1. gas-phase dissociative ionization e⁻ + GaMe(OMe) → Ga(OMe) + CH3⁺ + 2 e⁻: CCSD(T)//ωB97X-D3(BJ) (remark: not checked against measurements) thermochemical reaction threshold ΔE(0 K) 10.67 eV
2. MoN(CO)* → MoN* + CO* on the Mo/N-terminated β-Mo$_{2}$N(001) surface: harmonic transition-state theory on optB88-vdW//rev-vdW-DF2 (remark: the same calculation in rev-vdW-DF2 missed its lab check on barriers; the saddle is mainly another motion than the bond's breaking) decadic logarithm of the forward rate coefficient in s⁻¹ at 200 °C 10.4, decadic logarithm of the forward rate coefficient in s⁻¹ at 300 °C 10.9, decadic logarithm of the forward rate coefficient in s⁻¹ at 400 °C 11.2, log₁₀(k_−1/s⁻¹), reverse step, per site with θ = 1 for each reacting adsorbate, T = 300 °C 11.2
3. electron-impact fragmentation of ZrCl$_{2}$Br$_{2}$ gas into the cation ZrClBr$_{2}$⁺ and the atomic anion Cl⁻: PBE0-D3(BJ)//ωB97X-D3(BJ) (remark: not checked against measurements) thermochemical reaction threshold ΔE(0 K) 9.02 eV
4. isolated Mo adatom on W(110) whose top layer contains Ge at a fraction of 1/4: transition-state theory on RPBE with r2SCAN+rVV10's prefactor (remark: not checked against measurements; the adatom is metastable, as it's lower once it enters or rearranges the surface; the added element's arrangement is assumed; the prefactor is assumed, and may be tenfold off) Γ$_{ex}$ per path for adatom exchange with a surface atom at 25 °C 9e+06 s⁻¹, Γ$_{ex}$ per path for adatom exchange with a surface atom at 100 °C 1.1e+08 s⁻¹, Γ$_{ex}$ per path for adatom exchange with a surface atom at 250 °C 1.8e+09 s⁻¹, Γ$_{ex}$ per path for adatom exchange with a surface atom at 400 °C 8.3e+09 s⁻¹
5. low-density a-InGaZnO$_{4}$ (ρ = 5.53 g/cm³), Zn atom (bonded to 4 O at 1.89 to 2.06 Å), defect-free, quenched sample 1: r2SCAN meta-GGA (remark: such values missed their lab check; a learned potential made the glass) ⁶⁷Zn NQCC (C_Q) -23.2 MHz, electric-field-gradient (EFG) asymmetry η 0.80
6. clean m-HfO$_{2}$($\bar{1}$11), P atom (bonded to 3 H, and to Hf of the surface) of intact adsorbed PH3, coverage 0.76 per nm²: PBEsol ΔSCF on r2SCAN+rVV10 geometries (remark: not checked against measurements) P 2p3/2 BE shift from P with 3 bonded H neighbors in PH$_{3}$ vapor -0.46 eV
7. Si–O hydrolysis (cluster: Si(OH)$_{3}$-OSi(OH)$_{3}$, model for: SiO$_{2}$, reagent and solvent: water), 4 further explicit waters, in pure water, associative path: LC-ωPBE-D3(BJ)/SMD//B3LYP-D4 (remark: this method missed its lab check) Gibbs free energy of the reactant complex relative to the separated reactants at 25 °C 6.4 kJ mol⁻¹, Gibbs free energy change for forming the intermediate adduct from the separated reactants at 25 °C 78.5 kJ mol⁻¹, free energy of the product complex with respect to the isolated reactants at 25 °C 24.3 kJ mol⁻¹
8. SrNiGe in Pnma, r2SCAN structure, axes b < a < c: DFT (PBEsol) average Fermi velocity 3.30 ×10⁵ m/s